Computed values

ordered In0.8Ga0.2As (space group I-4, #82), (100) face, 9.5 Å thick film by HISS (remark: doubtful: it includes the strain energy of another functional's geometry) → γ_surf 1.0 J/m^2
PdNiCuIn2 (space group P3m1, #156), (11-20) face, 4.3 Å thick film by hybrid DFT (HSE06) (remark: doubtful: it includes the strain energy of another functional's geometry) → γ_surf 1.0 J/m^2
Bi3Se3O (space group P63/m, #176), (0001) face, 12.1 Å thick film by DFT-PBEsol → γ_surf 0.3 J/m^2
Y2NiGe6 (space group Amm2, #38), (010) face, 5.9 Å thick film by DFT-PBEsol → γ_surf 1.3 J/m^2
U2Fe2Sn (space group P4/mbm, #127), (100) face, 3.6 Å thick film by DFT-PBEsol (remark: doubtful) → γ_surf 1.9 J/m^2
CoAl5 (space group P-3m1, #164), (10-10) face, 7.3 Å thick film by DFT-PBEsol → γ_surf 1.3 J/m^2
V3W3N4 (space group P4mm, #99), (110) face, 4.1 Å thick film by DFT (r2SCAN) → γ_surf 1.6 J/m^2
Ba3In2O4S2 (space group I4/mmm, #139), (101) face, 4.2 Å thick film by r²SCAN+D3(BJ)-ATM → γ_surf 0.9 J/m^2
KLi2As (space group Pmmn), (100) surface, 8.9 Å film by DFT-PBEsol → γ_surf 0.6 J/m^2
AgInSn (space group F-43m, #216), (110) face, 4.7 Å thick film by DFT (r2SCAN) → γ_surf 0.6 J/m^2
Ti2WRu (space group P4/mmm, #123), (110) face, 4.3 Å thick film by MACE-MPA-0 (machine-learned potential) → γ_surf 2.3 J/m^2
Co5Pd (space group P-3m1, #164), (11-20) face, 7.6 Å thick film by PET-OMat-S (machine-learned potential) → γ_surf 2.1 J/m^2
β-antimony tetroxide (space group C2/c, #15), (001) face, 3.9 Å thick film by DFT (LDA) (remark: doubtful: it includes the strain energy of another functional's geometry) → γ_surf 1.3 J/m^2
SnHgS2 (space group P-3m1, #164), (11-20) face, 3.6 Å thick film by TM (remark: doubtful: it includes the strain energy of another functional's geometry) → γ_surf 0.3 J/m^2
Li2S (lithium sulfide) (space group P63/mmc, #194), (11-20) face, 5.8 Å thick film by PET-OMat-S (machine-learned potential) → γ_surf 0.5 J/m^2
BaMgZn2Ga2 (space group P-3m1), (11-20) surface, 8.8 Å film by DFT-PBEsol → γ_surf 0.8 J/m^2
SrCaAu2Zn2 (space group P-3m1, #164), (11-20) face, 9.0 Å thick film by hybrid DFT (HSE06) (remark: doubtful: it includes the strain energy of another functional's geometry) → γ_surf 0.8 J/m^2
SrCa2Zn3 (space group P4/mmm), (110) surface, 10.4 Å film by r²SCAN+rVV10 → γ_surf 0.8 J/m^2
Ni3Bi2Te2 (space group C2/m), (001) surface, 11.5 Å film by DFT (LDA) (remark: doubtful: it includes the strain energy of another functional's geometry) → γ_surf 0.6 J/m^2
Hf3Zr3GaSb2 (space group P-62m, #189), (10-10) face, 19.5 Å thick film by GAM (remark: doubtful: it includes the strain energy of another functional's geometry) → γ_surf 1.9 J/m^2
InGa2AlO6 (space group C2/c, #15), (110) face, 13.0 Å thick film by r²SCAN+rVV10 (remark: doubtful: it includes the strain energy of another functional's geometry) → γ_surf 1.3 J/m^2
Nb5Mo4 (space group I4/mmm, #139), (110) face, 6.8 Å thick film by SevenNet-l3i5 (machine-learned potential) → γ_surf 2.2 J/m^2
Mg2ZnO3 (space group Ama2, #40), (010) face, 11.9 Å thick film by hybrid DFT (HSE06) → γ_surf 0.9 J/m^2
Zr4PdAu (space group P4/mmm), (110) surface, 9.3 Å film by PET-MAD-S 1.6 (machine-learned potential) → γ_surf 1.8 J/m^2